First-principles data

[r²SCAN+D4] Be4HgS5 (space group I-4m2): mean high-frequency relative permittivity = 5.658, mean long-wavelength refractive index = 2.379, optical anisotropy Δn (ne − no) = 0.056
[PBEsol] Al3PtLa2 (space group R-3m): K0 = 90 GPa